1. manganese hexafluorotitanate (Fm-3m, #225), -0.5% (111) biaxial strain: optB88-vdW largest spin moment on one atom 4.526 μB
2. VZr4N5 (R-3m, #166): DFT-r2SCAN density of states within about 0.2 eV of the Fermi level 0.449 states/eV per atom
3. silica (Cc, #9), strained +4.5% in shear between [010] and [001]: HLE17 mean electron effective mass 0.60 electron masses [observed: SiO2 (amorphous): electron mass = 0.5 m_e (film, tunnelling effective mass, thermally grown thin oxide, Fowler-Nordheim tunnelling)]
4. BiInAu3 (P3m1, #156): PET-OMat-S (machine-learned potential) formation energy -0.1 eV per atom
5. Cd5Cu4Mn (P4/mmm, #123): PBEsol+DMFT largest lasting moment of a d shell in the paramagnet 3.289 μB, largest instantaneous moment of a d shell 3.428 μB
6. Pd4MnSc5 (P4/mmm, #123), non-spin-polarized: DFT-HSE06 (remark: doubtful: it includes the strain energy of another functional's geometry) energy relative to the ferromagnetic start 1207 meV per Mn atom
7. PbInTlCaI6 (R3, #146): SCAN mean electron effective mass 0.82 electron masses
8. krypton (Fm-3m, #225): r²SCAN+D3(BJ) volume 46 Å³ per atom
9. tin dioxide (Pbca, #61): vdW-DF3-opt1 mean electron effective mass 0.18 electron masses [observed: SnO2 (P42/mnm): electron mass = 0.3 m_e (density-of-states)]
10. Li2SnSe2Te (Cmc21), at 0.5 GPa: r²SCANh computed band gap 2.3 eV
11. La3Ru2NiSn3 (P-62m): DFT-PBEsol (remark: doubtful: the cell is unstable against strain in DFT) bulk modulus 102 GPa
12. PbAu3La4 (Pmm2, #25): DFT-PBEsol density of states within about 0.2 eV of the Fermi level 0.970 states/eV per atom, shear modulus (Hill average) 14.77 GPa, Young's modulus (Hill average) 41.27 GPa, Poisson's ratio (Hill average) 0.397, longitudinal speed of sound in a polycrystal 2.941 km/s, transverse speed of sound in a polycrystal 1.215 km/s
13. CaSnTeO6 (P312): DFT-r2SCAN computed smallest direct gap 3.716 eV
14. LiRbSiF6 (P312, #149): DFT-HSE06 density 2.907 g/cm³, mean distance to the nearest neighbour 1.860 Å, lattice constant a 5.075 Å, lattice constant c 6.005 Å, mean distance from the Si site to its 6 nearest neighbours 1.699 Å
15. xenon dichloride (I4/mmm, #139): DFT (LDA) (remark: doubtful) hole mass (harmonic mean over directions) 5.868 m_e
16. PbBi2O5 (Cmc2_1, #36), using the Bi2GeO5 cell parameters: DFT-PBEsol median energy of the optical transitions 5.403 eV